DFT results

## corundum (Al₂O₃), fluorine–hydrogen complex (F_O–Hᵢ), charge -1, spin 1/2, about C1 symmetry, nucleus: Al with 5 O at 1.85 to 2.13 Å, with the most spin
DFT-HSE06 results
remark: this charge is never the stable one; the isotropic part lacks core polarization
²⁷Al isotropic hyperfine coupling constant: 959 MHz
²⁷Al anisotropic hyperfine constant b (A∥ = a + 2b): 30.7 MHz